the reaction SiI* → I* + Si* on Mo(321) | harmonic transition-state theory on optB88-vdW//rev-vdW-DF2 (remark: the same calculation in rev-vdW-DF2 missed its lab check on barriers; the saddle is mainly another motion than the bond's breaking) | log10 of the forward rate constant in s⁻¹ (200 °C) 11.3 | log10 of the forward rate constant in s⁻¹ (300 °C) 11.5 | log10 of the forward rate constant in s⁻¹ (400 °C) 11.6 | log10 of the backward rate constant in s⁻¹ (300 °C, per site at unit coverages) -7.5
cyclo[C(C(C)(CH2))CCC(CH3)(O)CHCH]_ad + O_ad → cyclo[C(C(C)(CH))CCC(CH3)(O)CHCH]_ad + OH_ad on the (10-11) surface of Ru | harmonic transition-state theory on optB88-vdW//rev-vdW-DF2 (remark: the same calculation in rev-vdW-DF2 missed its lab check on barriers) | log10 of the forward rate constant in s⁻¹ (200 °C, per site at unit coverages) -5.1 | log10 of the forward rate constant in s⁻¹ (300 °C, per site at unit coverages) -1.9 | log10 of the forward rate constant in s⁻¹ (400 °C, per site at unit coverages) 0.4 | log10 of the backward rate constant in s⁻¹ (300 °C, per site at unit coverages) 3.9